Calculated properties

| compound | symmetry | theory | result |
|---|---|---|---|
| GeS2 | Ibam | LDA | m_h* (harmonic average over directions) 2.002 m0 |
| Ba₂Au₄GaGe₃ | #115 | r2SCAN | formation energy per atom -0.56 eV atom⁻¹ |
| Nb₂Co₄Al₃ | #164 | r2SCAN | speed of sound (shear waves, polycrystal) 3.523 km s⁻¹; Debye temperature from elastic wave velocities 492.3 K |
| Pd6In | R-3 | r2SCAN | formation energy per atom -0.16 eV atom⁻¹ |